A surface Co atom (bonded to 7 Si, and to Si of the adsorbate; 0.4 Å below the adsorbate-free surface's top heavy atom) beside reacted SiBr4 (split into Br2Si (on Co and Si) and 2 × Br (on Co and Si)) on uncovered (111) face of CoSi₂ with a terminal silicon–cobalt–silicon trilayer (adsorption density 0.91 nm⁻²) was studied in PBEsol ΔSCF on r2SCAN+rVV10 geometries (remark: its lab check passed, but had no case like this; its calibration, in a metal, may not carry over; other products may be lower), where its Co 2p3/2 core-level binding energy (CLBE, Fermi-level reference, aligned to one measured peak) equals 778.66 eV. Within RPBE ΔSCF on r2SCAN+rVV10 geometries, a surface Co atom (bonded to 9 Co, and to C of the adsorbate; 0.1 Å above the adsorbate-free surface's top heavy atom; one of 3 alike) beside reacted AlHMe2 (split into CH3Al (on Co), H (on Co) and CH3 (on Co)) on Co(0001) (clean surface) (adsorption density 1.19 nm⁻²) (remark: its lab check passed, but had no case like this; its calibration, in a metal, may not carry over; other products may be lower; about the mean of a spin-split line) is found to have a Co 2p3/2 core-level binding energy (CLBE, Fermi-level reference, aligned to one measured peak) of 778.18 eV. A Co atom (in C4CoO4; bonded to 4 C, and to 3 Cu of the surface; one of 2 alike) of reacted Co2(CO)8 (split into 2 × C4CoO4 (on Cu)) on bare Cu(111) (coverage 1.14 per nm²) was studied in PBEsol ΔSCF on r2SCAN+rVV10 geometries (remark: its lab check passed, but had no case like this; its calibration, in a metal, may not carry over; other products may be lower; less sure for a transition metal in a compound), where its Co 2p3/2 core-level binding energy (CLBE, Fermi-level reference, aligned to one measured peak) equals 779.87 eV.